DFT results

compound  symmetry  case  theory  remark  result
NiPd2Fe  P4/mmm  -1% (001) biaxial strain  MACE-MPA-0 (machine-learned potential)  -  strain energy per atom 1.655 meV atom⁻¹; avg. in-plane stress (+ = tension) -2.030 GPa
δ-Ni2Al3  -  -  DFT-r2SCAN  -  elastic stiffness constant C33 312.3 GPa; elastic stiffness constant C44 100.2 GPa; Poisson's ratio from the Hill-averaged bulk and shear moduli 0.223; polycrystalline longitudinal sound velocity 7.551 km/s; isotropic aggregate VS 4.511 km/s; elastic Debye temperature θD 624.0 K
WPdNi6  P4/mmm  -  EAM (force field)  -  Hill-averaged shear modulus GH 44.80 GPa; Young's modulus (Voigt–Reuss–Hill average) 124.1 GPa; elastic stiffness constant C11 192.9 GPa; elastic stiffness constant C12 185.4 GPa; elastic stiffness constant C13 164.9 GPa; elastic stiffness constant C33 209.9 GPa
Ti3Si  Pm-3n  on the lattice of V3Si  PET-OMat-S (machine-learned potential)  -  Hill-averaged shear modulus GH 95.52 GPa; Young's modulus (Voigt–Reuss–Hill average) 254.9 GPa; elastic stiffness constant C11 416.7 GPa; elastic stiffness constant C12 176.2 GPa; elastic stiffness constant C44 81.83 GPa; Poisson's ratio from the Hill-averaged bulk and shear moduli 0.334
Hf3Pt2NiSi3  P3m1  -  DFT-HSE06  -  electron effective mass 0.87 m_0
Nb2GeO6  C2/c  -  DFT-r2SCAN  -  theoretical lowest direct band-gap energy E_dir 2.164 eV
Mg2GaBiO6  R3  -  vdW-DF2  -  compression modulus 129 GPa
BaPbZn2O2S2  P3m1  -  vdW-DF-cx  -  ΔEf -1.52 eV/atom
Mo3S4Te2  P3m1  -  vdW-DF3-opt2  -  ΔEf -0.71 eV/atom
NaSnF2I  P21/m  -  r2SCANh  -  theoretical band gap Eg 3.73 eV
C10H4N2S2  P-1  -  HSE06+D3(BJ)  doubtful  electron effective mass 2.22 m_0
Ca2MnI6  P-31m  at 1 GPa  DSH  -  theoretical band gap Eg 4.87 eV